Simulation summary

Crystal  System  Functional  Remark  d(Al–Cl) at the TS (bond cleaved) [Å]  Lower bound on ν$_{imag}$ at the transition state [cm⁻¹]
pristine Co(0001) surface  reaction AlCl3 → AlCl2* + Cl* (dissociative adsorption), in-plane supercell area 0.84 nm²  r²SCAN+rVV10  the saddle covers only a later part of the step; the saddle may be that of another motion  3.10  27